{"formula": "L12-ordered CrPt3", "xc": "r2SCAN+rVV10", "width of the photon-energy range with indefinite permittivity [eV]": 0.00, "chroma in the L*a*b* color space": 6, "lightness L*": 81, "CIE a*": 4, "color coordinate b*": -5, "plasma energy (minimum over polarisation directions) [eV]": 6.38}
{"formula": "LuInO3", "sg": "R-3", "xc": "r2SCAN", "bulk modulus K [GPa]": 170}
{"formula": "ordered HgTe0.8S0.2", "sg": "R3m", "xc": "HSE06+D3", "ΔHf [eV/atom]": -0.18}
{"formula": "MgAg2Au3", "sg": "Cmmm", "case": "(100)-oriented surface", "xc": "r2SCAN", "γ_surf [J/m2]": 1.03}